Compound & Space group & Functional & Result & experimental value \\
\hline
Na$_{2}$CeUCl$_{8}$ (sodium cerium uranium chloride) & P2/m & r2SCAN+U & magnetisation 0.13 T & - \\
tetragonal Mn2Sb & P4/nmm & r2SCAN & magnetisation 0.18 T; spin polarisation at Fermi level 52 % & saturation magnetisation = 0.29 T (293 K) \\